Simulation summary

H/Si(111) (H-capped everywhere but the reacting site), band of the umbrella of SiH3 bonded to Si (one mode per cell) at the reacting site after the step SiH4(g) → SiH3* + H* (at two neighbouring top atoms (bare Si and bare Si)), A_cell = 1.2 nm² / DFT-PBEsol (remark: the product may have lower forms) / harmonic frequency 804 cm^-1
α-cristobalite SiO2(101) with 4.9 single silanols per nm², band of the antisymmetric deformation of CH3 bonded to O (mixed with the antisymmetric deformation of CH3 bonded to C; 2 modes per cell) at the reacting site after the step O-H* + Hf(MeCp)2Me(OMe) → O-Hf(MeCp)2(OMe)* + CH4, 1.6 nm² cell / DFT-PBEsol (remark: such values missed their lab check in r2SCAN+rVV10; the product may have lower forms) / intensity-weighted band center in the harmonic approximation 1424 cm^-1